Simulation summary

HSE06-D3(BJ)//r²SCAN+rVV10 predicts that the reaction H2O(g) + C2H5* → OH* + C2H6(g) (exchange with a surface group; the molecule's H atom bonds to the surface group's C atom, and the rest of the molecule stays on the surface) at a surface Al atom on otherwise H-covered AlN(0001) (H on three top atoms in four, a neighbouring Al bears H, 1.00 nm² cell) (remark: its k-points omit Γ, so the gap may be too wide; the surface rearranged as it relaxed) has an E_LUMO − E_vac of the slab after reaction, with any gaseous byproduct removed of -3.24 eV.

DFT (PBEsol) predicts that S on the Al site at the coincidence interface between IrAl(110) and O-terminated α-quartz SiO2(0001) (one solute atom per 1.27 nm², matched at 10:6 surface cells, rotated by 0°, SiO2 strained by 1.4% and -0.6%) (remark: not checked against measurements; an idealized interface, with no sites tried inside the SiO2; the partner has distorted; the solute relaxes over 1 Å off that site) has a ΔE_seg for the lowest-energy segregation site, bulk IrAl substitutional reference (negative = attractive) of -2.36 eV.

r²SCAN-D4/SMD//B3LYP-D4 with 12 explicit outer waters gives the aqueous equilibrium [Ce(C2O4)(H2O)6]²⁺ ⇌ [Ce(C2O4)(OH)(H2O)5]⁺ + H⁺ (ligand, in any protonation state: oxalate) (remark: the same calculation in ωB97M-V/SMD missed its lab check; the method's mean absolute error on like measurements is 2.6 log units) an acidity constant pK_a at 25 °C of 5.2.

r²SCAN+rVV10//rev-vdW-DF2 gives SiCl4 adsorbed on Si-terminated CoSi2(111) precovered with 0.7 iPr-dad per nm² (1.49 nm² cell, iPr-dad: 1,4-diisopropyl-1,4-diazabutadiene) (remark: the same calculation in rev-vdW-DF2 missed its lab check on clean surfaces) an adsorption energy (negative values indicate binding) of -0.53 eV.

ωB97X-D3(BJ) gives the gas-phase abstraction Si(CH3)3(N(CH3)2) + O → Si(CH2)(CH3)2(N(CH3)2) + OH an O-H distance (new bond, second product) of 0.98 angstrom, a BO_Mayer(O–H) of the new bond in product 2 of 0.99 and a Hirshfeld partial charge q(O) in the second product of -0.17 e.

transition-state theory on r²SCAN+rVV10 predicts that the reaction Si-O + H2S → Si-SH + H-O of one molecule with one Si-O bond in Si36F8O68 model of FSG (SiOF) containing 7 atom % F (at one 1.61 Å bond picked as typical, with the attacked Si bonded to 4 O, and the leaving O to 2 Si at an angle of 168° to the bond) (remark: not checked against measurements; the glass is a bond-switching model; may be several orders of magnitude too high; rough, as the saddle's unstable mode wasn't resolved; no tunnelling or back reaction) has a base-10 logarithm of the unimolecular rate constant in s⁻¹ for reaction of the pre-reactive complex at 25 °C of -22.0 and a log10 of the reaction rate per bond in s⁻¹ at 25 °C, in equilibrium with the gas at 1 bar of -33.3.

HSE06 on r²SCAN geometries predicts that an O atom (bonded to 2 In, 1 Ga and 1 Zn; 3.55 Å from the defect) at an O vacancy (charge +2; the missing O was bonded to 2 In, 1 Ga and 1 Zn; nearest metals In at 2.0 Å, Zn at 2.0 Å, In at 2.4 Å, Ga at 2.6 Å and Ga at 3.6 Å) in amorphous indium gallium zinc oxide with an atomic ratio of In:Ga:Zn = 2:3:1 (remark: such values missed their lab check; a learned potential made the glass) has a nuclear quadrupole coupling constant C_Q of ¹⁷O of 3.27 MHz.

B3LYP-D4/C-PCM with 12 explicit outer waters predicts that aqueous [Sn(SO4)2(H2O)2]²⁻ (seesaw, singlet, ligand bound by 2 sulfuryl O; ligand, in any protonation state: sulfate) has a mean r(Sn–O) to the ligand's sulfuryl O of 2.249 angstrom, a mean tin–oxygen distance for inner-sphere water ligands of 2.429 angstrom, a n_HB donated to outer-shell waters of 2 and a H-bond count with outer waters (solute as acceptor) of 11.

rev-vdW-DF2 gives H_Si in ZrSi2(021) (Si-terminated, top-plane site) (axes c < a < b, H sits at the side of the vacancy, whose formation is included) (remark: this method missed its lab check on pure metals) a substitution energy of H for Si, H from gaseous ½ H2, Si returned to solid Si of -0.04 eV and an energy change on moving the impurity to this site from an equivalent site 5.6 Å below the surface of -1.63 eV.

r²SCAN on HSE06 geometries predicts that a vanadium substitutional on hafnium in hafnon (HfSiO4) (charge -1, spin 1, about Cs symmetry, nucleus: Hf with 8 O at 2.10 to 2.29 Å, 3.52 Å from the atom with the most spin) has a net unpaired spin inside the atomic Voronoi polyhedron of 0.003 electrons.

DFT (PBEsol) predicts that Y-substituted wurtzite AlN (25% of all cation sites) with substitution limited to every second c-plane cation layer (stress-free, Al36Y12N48 cell, uniform polarization reversal through the layered hexagonal structure) (remark: not checked against measurements) has a ferroelectric switching energy barrier of 163.8 meV per formula unit and a reaction energy of polarization switching, E_final − E_initial, without dopant rearrangement of -0.1 meV per formula unit.

r2SCAN meta-GGA gives V2AlC (P6_3/mmc) (MAX-phase structure, in tension along [0001], other stresses relaxed) a lateral strain ε_lat parallel to [2-1-10] at 1% axial extension of -0.2 %, a lateral strain ε_lat parallel to [2-1-10] at 2.5% axial extension of -0.5 %, a lateral strain ε_lat parallel to [2-1-10] at 5% axial extension of -1.0 %, a lateral strain ε_lat parallel to [2-1-10] at 7.5% axial extension of -1.3 %, a lateral strain ε_lat parallel to [2-1-10] at 10% axial extension of -1.6 % and a lateral strain ε_lat parallel to [2-1-10] at 12.5% axial extension of -1.8 %.